Calculated properties

Crystal & System & Functional & Remark & Total electron-impact ionization cross section Q_ion(70 eV) [Å²] & Total electron-impact ionization cross section Q_ion(100 eV) [Å²] & Total electron-impact ionization cross section Q_ion(200 eV) [Å²] & Total electron-impact ionization cross section Q_ion(500 eV) [Å²] & Total electron-impact ionization cross section Q_ion(1000 eV) [Å²] \\
\hline
gaseous C3H6 & name: propene & binary-encounter-Bethe (BEB) theory on G0W0 levels//ωB97X-D3(BJ) & not checked against measurements & 8.34 & 8.08 & 6.34 & 3.68 & 2.22 \\